First-principles data

| crystal | symmetry | system | method | remark | result |
|---|---|---|---|---|---|
| Co4HfNbSi4 | Cmmm | - | r2SCAN meta-GGA | - | near-Fermi-level density of states (DOS, window half-width ≈ 0.2 eV) 0.414 states/eV per atom |
| TaSi$_3$CGe$_3$ | Pmm2 | - | GFN1-xTB (tight binding) | without LO-TO splitting | highest-frequency Γ mode without LO–TO splitting 748 cm⁻¹ |
| Cs$_2$TiBr$_5$I | I4mm | -1% biaxial strain parallel to (110) | r2SCANh+SOC | - | calculated minimum vertical band gap 1.877 eV; strain energy per atom 0.411 meV per atom; average of the two in-plane principal stresses (tension taken as positive) -0.185 GPa |
| In$_2$Ga$_3$AsP$_4$ | R3m | - | r2SCAN meta-GGA | - | harmonic mean of the directional hole effective masses 0.223 m0 |
| Nb5Fe | Cmmm | - | HISS | - | V/N 17 A^3/atom |
| CdPbSSe | R3m | - | mBEEF | - | harmonic mean of the directional hole effective masses 0.816 m0 |
| Y$_2$CoPtC | P4/mmm | - | PBEsol+DMFT | - | long-time d-shell moment in the paramagnet (maximum over sites) 0.240 μ_B; max. instantaneous d moment 1.488 μ_B; quasiparticle mass renormalisation 1.232 |
| CdHg$_3$ZnSe$_5$ | Imm2 | 2 GPa | Stillinger-Weber (force field) | without LO-TO splitting | highest-frequency Γ mode without LO–TO splitting 311 cm⁻¹ |